Calculated properties

* CH$_{3}$OH adsorbate on Rh(100): detailed balance with unit sticking on r2SCAN+rVV10//rev-vdW-DF2 (remark: the same calculation in rev-vdW-DF2 missed its lab check on binding energies) log10 of the desorption rate constant in s⁻¹ (200 °C) 7.6, log10 of the desorption rate constant in s⁻¹ (300 °C) 9.0, log10 of the desorption rate constant in s⁻¹ (400 °C) 9.9
* adsorbed HN(CH$_{3}$)$_{2}$ on Al-terminated Ni$_{2}$Al$_{3}$(10$\bar{1}$1): detailed balance with unit sticking on r2SCAN+rVV10//rev-vdW-DF2 (remark: the same calculation in rev-vdW-DF2 missed its lab check on binding energies) log10 of the desorption rate constant in s⁻¹ (200 °C) 2.7, log10 of the desorption rate constant in s⁻¹ (300 °C) 5.1, log10 of the desorption rate constant in s⁻¹ (400 °C) 6.8
* CH$_{3}$CHNCH$_{3}$ adsorbed on θ-CuAl$_{2}$(101) (Al/Cu-terminated): detailed balance with unit sticking on r2SCAN+rVV10//rev-vdW-DF2 (remark: the same calculation in rev-vdW-DF2 missed its lab check on binding energies) log10 of the desorption rate constant in s⁻¹ (200 °C) 3.0, log10 of the desorption rate constant in s⁻¹ (300 °C) 5.6, log10 of the desorption rate constant in s⁻¹ (400 °C) 7.5
* Al(C2H5)2(EtCp) adsorbed on Al-terminated NiAl(100): detailed balance with unit sticking on r2SCAN+rVV10//rev-vdW-DF2 (remark: the same calculation in rev-vdW-DF2 missed its lab check on binding energies; an adsorbate's ring lies on the surface, and has nearly left its metal; some starts fell apart, so it may be short-lived) log10 of the desorption rate constant in s⁻¹ (200 °C) -12.1, log10 of the desorption rate constant in s⁻¹ (300 °C) -6.4, log10 of the desorption rate constant in s⁻¹ (400 °C) -2.4
* AlH$_{3}$/D0_23-ZrAl$_{3}$(110) (Al-terminated): detailed balance with unit sticking on rev-vdW-DF2 (remark: this method missed its lab check on binding energies) log10 of the desorption rate constant in s⁻¹ (200 °C) -5.9, log10 of the desorption rate constant in s⁻¹ (300 °C) -2.0, log10 of the desorption rate constant in s⁻¹ (400 °C) 0.7
* AlH(CH3)F adsorbed on Al/Ru-terminated RuAl(110): detailed balance with unit sticking on rev-vdW-DF2 (remark: this method missed its lab check on binding energies; some starts fell apart, so it may be short-lived) log10 of the desorption rate constant in s⁻¹ (200 °C) -11.5, log10 of the desorption rate constant in s⁻¹ (300 °C) -6.6, log10 of the desorption rate constant in s⁻¹ (400 °C) -3.1
* adsorbed CH$_{3}$CH(CH$_{3}$)NCHCHNC(CH$_{2}$)CH$_{3}$ on Ni–Si-terminated NiSi(010) (lattice constants ordered b < a < c): detailed balance with unit sticking on RPBE//rev-vdW-DF2 (remark: the same calculation in rev-vdW-DF2 missed its lab check on binding energies; may include a sideways shift of the top layer, which this method favours) log10 of the desorption rate constant in s⁻¹ (200 °C) -0.2, log10 of the desorption rate constant in s⁻¹ (300 °C) 3.5, log10 of the desorption rate constant in s⁻¹ (400 °C) 6.1
* SiI$_{3}$OCH$_{3}$ adsorbate on the Si termination of HfSi(210) (axis convention b < c < a): detailed balance with unit sticking on r2SCAN+rVV10//rev-vdW-DF2 (remark: the same calculation in rev-vdW-DF2 missed its lab check on binding energies; an adsorbate has partly split; some starts fell apart, so it may be short-lived) log10 of the desorption rate constant in s⁻¹ (200 °C) -9.8, log10 of the desorption rate constant in s⁻¹ (300 °C) -5.2, log10 of the desorption rate constant in s⁻¹ (400 °C) -2.0
* Ir(CH2CHCH2)(CO)3 adsorbed on Ir(100): detailed balance with unit sticking on r2SCAN+rVV10//rev-vdW-DF2 (remark: the same calculation in rev-vdW-DF2 missed its lab check on binding energies) log10 of the desorption rate constant in s⁻¹ (200 °C) -41.3, log10 of the desorption rate constant in s⁻¹ (300 °C) -30.7, log10 of the desorption rate constant in s⁻¹ (400 °C) -23.2
* CH$_{3}$OH–MoSi$_{2}$(110) adsorption system (tetragonal substrate, molybdenum/silicon surface termination): detailed balance with unit sticking on r2SCAN+rVV10//rev-vdW-DF2 (remark: the same calculation in rev-vdW-DF2 missed its lab check on binding energies) log10 of the desorption rate constant in s⁻¹ (200 °C) 6.7, log10 of the desorption rate constant in s⁻¹ (300 °C) 8.3, log10 of the desorption rate constant in s⁻¹ (400 °C) 9.4